Calculated properties

1. B32 LiCd: PBE density of states within about 0.2 eV of the Fermi level 0.326 states/eV per atom, mean Fermi velocity 10.39 10⁵ m/s
2. CuPt-ordered InP₀.₅As₀.₅ (space group R3m), under uniaxial strain of +0.5% in the [0001] direction: LDA volume 26.3 Å³/atom
3. A15 Nb3Al (space group Pm-3n), +1% biaxial strain in the (110) plane: PBEsol computed band gap 0.00 eV [observed: unstrained Nb3Al (Pm-3n): band gap 0 eV (a metal, no gap)]
4. WN (space group P6₃/mmc): MACE-MPA-0 (machine-learned potential) (remark: without LO-TO splitting) highest zone-center phonon 597 cm-1
5. Lu₂Zr₂O₇ pyrochlore: MACE-MPA-0 (machine-learned potential) bulk modulus 166 GPa
6. KScTi₂O₆ (space group P4/mmm), keeping the KScNb₂O₆ lattice: HSE06 computed smallest direct gap 3.173 eV
7. Co (space group I4/mmm): PBE density of states within about 0.2 eV of the Fermi level 1.211 states/eV per atom, mean Fermi velocity 3.684 10⁵ m/s, spin polarisation near the Fermi level -76.46 %, largest spin moment on one atom 1.751 μB [observed: Co (phase not stated): ordered moment 1.71 μB (for Co, spin moment, 3d plus 4s, neutron diffraction)]
8. In₃Al₂NSb₄ (space group R3m): LAK (remark: doubtful: it includes the strain energy of another functional's geometry) formation energy 0.08 eV/atom
9. Sn₂AsBr (space group Amm2), under uniaxial strain of +1.5% in the [100] direction: rev-vdW-DF2 energy relative to the unstrained cell 0.633 meV/atom, uniaxial stress, positive in tension 0.594 GPa
10. FeAs₄ (space group C2/c), +3% (100) biaxial strain: PBEsol energy relative to the unstrained cell 21.32 meV/atom, mean in-plane stress, positive in tension 6.111 GPa
11. SnMoS4 (space group P-6m2), +2.4% biaxial strain in the (0001) plane: LDA computed band gap 0.00 eV
12. Ga4SeS3 (space group P3m1), +1% biaxial strain in the (0001) plane: PBE+D3(BJ) computed smallest direct gap 1.163 eV